r2SCAN run on BaCa₂SrTe₆Zn₂ in Amm2, orthorhombic finished: mean nearest-neighbour (NN) distance of strontium for a coordination number of 6 = 3.429 Å
r2SCAN run on Sr4SbBr5 in C2/m finished: mean nearest-neighbour (NN) distance of strontium for a coordination number of 6 = 3.178 Å
r2SCAN run on BaSr3CaO5 in Cm finished: mean nearest-neighbour (NN) distance of strontium for a coordination number of 6 = 2.592 Å, mean nearest-neighbour (NN) distance of barium for a coordination number of 6 = 2.670 Å
r2SCAN run on Ca₂P₄SrZn₂ in C2/m, monoclinic finished: mean nearest-neighbour (NN) distance of strontium for a coordination number of 6 = 3.010 Å, mean nearest-neighbour (NN) distance of calcium for a coordination number of 6 = 3.028 Å
HSE06 run on O₈SnSr₂Ti₂ in C2/m, monoclinic finished: mean nearest-neighbour (NN) distance of strontium for a coordination number of 6 = 2.504 Å
HSE06 run on Sr3CaSiGeO8 in C2 finished: mean nearest-neighbour (NN) distance of strontium for a coordination number of 6 = 2.523 Å, mean nearest-neighbour (NN) distance of calcium for a coordination number of 6 = 2.442 Å
r²SCAN+rVV10 run on BaSr2Tl3S3Cl3 in Cm finished: mean nearest-neighbour (NN) distance of strontium for a coordination number of 6 = 2.935 Å, mean nearest-neighbour (NN) distance of barium for a coordination number of 6 = 3.099 Å
r2SCAN run on Ba3SrAsSbBr2 in Pm finished: mean nearest-neighbour (NN) distance of strontium for a coordination number of 6 = 3.363 Å, mean nearest-neighbour (NN) distance of barium for a coordination number of 6 = 3.431 Å
HSE06 run on SrCa3SiGeO8 in C2 finished: mean nearest-neighbour (NN) distance of strontium for a coordination number of 6 = 2.513 Å, mean nearest-neighbour (NN) distance of calcium for a coordination number of 6 = 2.399 Å
HSE06 run on Ra2BaSr3Se6 in Cm finished: mean nearest-neighbour (NN) distance of strontium for a coordination number of 6 = 3.191 Å, mean nearest-neighbour (NN) distance of barium for a coordination number of 6 = 3.275 Å